Task: estimate the EAM (force field) result for NiZr (P4/mmm) (at 7.5 GPa).
Answer: enthalpy relative to the P4/nmm phase -145.8 meV per atom